Crystal; Symmetry; Case; Method; Remark; ΔE_sub [eV]
VPt14Zn; P4/mmm, No. 123; point defect Pd_Pt (site 1 of 5), 1 in 28; PET-OMat-S (machine-learned potential); -; -0.23
TiZnIn2; P4/mmm, No. 123; point defect Cd_Zn, 1 in 8; HSE06; -; 0.28
W10GeSi5; C2; Cu substituting for Si (next to 2 Ge and 8 W), 1 in 10; HSE06; -; 0.07
tetragonal pentamolybdenum trisilicide; -; point defect Sb_Si (next to 8 Mo and 2 Si), 1 in 18; HSE06; doubtful: it includes the strain energy of another functional's geometry; 3.24